DFT results

compound	space group	system	observed	theory	remark	magnetic moment [Bohr magnetons per atom]
Sr₂TiMnO₆	Fm3̄m	-	-	mBJ	-	0.3
Cs₂NiO₂	I4/mmm	on the lattice of Rb2NiO2	-	DFT-PBE	-	0.4
Nd2ZnO4	I4/mmm	-	-	DFT-PBEsol	-	0.9
iron monosilicide	P6₃/mmc	started as NiAs type	FeSi (phase not stated): saturation moment per atom 0.1 μB (5 K, disordered alloy, per Fe atom, magnetisation measurements)	DFT-PBE	doubtful	0.3
RbTiSSe	Pmm2	on the lattice of KTiSSe	-	DFT-r2SCAN	-	0.2
cubic lanthanum cobaltite	-	at 3 GPa	LaCoO3 (perovskite, pseudocubic): saturation moment per atom 0.7 μB (10 K, per Co, at 25 kOe in plane; epitaxial film, tensile-strained on SrTiO3/Si(100), SQUID magnetometry)	PW91	-	0.3
Sr₂FeVO₆	P4/mmm	-	-	DFT-r2SCAN	-	0.4
Ba₂CuNi₂O₅	Cmmm	-	-	DFT-r2SCAN	-	0.0